Computed values

Q: What does r²SCAN-L give for a neutral Ir-on-Ru antisite defect in TiRuIrSn intermetallic (space group I-4m2) (32 atoms/cell)?
A: The density of states within about 0.4 eV of the Fermi level is 0.363 states/eV per atom.

Task: estimate the PBEsol result for yttrium palladium boride (Y₂Pd₆B) (space group R-3m).
Answer: formation energy -0.9 eV/atom